Simulation summary

At the DFT (PBEsol) level, the (110) facet of tetragonal CuNiCoTi (space group P4mm) (6.3 Å film) shows a vacuum work function of 4.74 eV.
According to HISS+SOC, the (110) facet of orthorhombic Pt3Rb2S4 (space group Fmmm) (8.3 Å film) has a vacuum work function of 4.51 eV.
According to DFT (LDA), the (110) surface of Mg2NbPd3 (space group P4/mmm) (4.1 Å film) has a vacuum work function of 4.35 eV.
According to hybrid DFT (HSE06), the (10-11) facet of rhombohedral CoIr (space group R-3m) (9.1 Å film) (remark: doubtful: the cells may differ in a second way, such as a distortion that only some of them made, so their differences needn't come from the stated change) has a vacuum work function of 4.95 eV.
According to HSE03, the (010) facet of monoclinic Y6Sb5Se (space group C2/m) (6.4 Å film) has a vacuum work function of 3.87 eV.
According to r2SCAN+D3(BJ), a bismuth atom occupying a tellurium lattice site in a sheet of WTaS3Te (1 in 6) (remark: doubtful) has a vacuum work function of 5.77 eV.
At the hybrid DFT (HSE06) level, the (010) facet of orthorhombic InAg2 (space group Pnma) (8.4 Å film) shows a vacuum work function of 4.11 eV.
According to DFT (r2SCAN), the (100) facet of orthorhombic manganese aluminum germanide (space group Pnma) (12.4 Å film) has a vacuum work function of 4.33 eV.
According to HISS, the (0001) facet of hexagonal Cu3Ti (space group P6_3/mmc) (8.3 Å film) has a vacuum work function of 4.43 eV.
According to HISS, a film, in (100) orientation, of RuTi2Si2 (about 9 Å thick (on the ordered crystal's own axes), with Hf for the outermost Ti) has a vacuum work function of 4.10 eV.
At the OFR2 level, the (110) facet of tetragonal Sc5As4S (space group I4/m) (12.0 Å film) shows a vacuum work function of 3.83 eV.
According to vdW-DF2, the (010) facet of orthorhombic Sn2La5Ge (space group Pbam) (6.3 Å film) has a vacuum work function of 2.20 eV.
According to DFT (PBEsol), a film, in (110) orientation, of Zn2ZrMg (about 12 Å thick, with Hf for the outermost Mg) has a vacuum work function of 4.27 eV.
According to DFT (PBEsol), the (110) facet of cubic RhFe2Ti (space group F-43m) (8.3 Å film) (remark: doubtful) has a vacuum work function of 4.63 eV.
At the DFT (PBEsol) level, the (11-20) facet of rhombohedral PtSrBaGe (space group R3m) (6.6 Å film) shows a vacuum work function of 2.88 eV.
At the DFT (PBEsol) level, the (110) facet of tetragonal Al3AgNi2 (space group P4/mmm) (10.2 Å film) shows a vacuum work function of 4.72 eV.